Compound & Space group & Method & Remark & Formation energy from the elements [eV per atom] & experimental value \\
\hline
rhombohedral Cu3TaSeS3 & No. 160 & DFT (r2SCAN) & - & -0.70 & - \\
monoclinic ZnSiO3 & No. 12 & DFT (r2SCAN) & doubtful: it includes the strain energy of another functional's geometry & -2.32 & ZnSiO3 (phase not stated): formation enthalpy -2.612 eV/atom (298 K) \\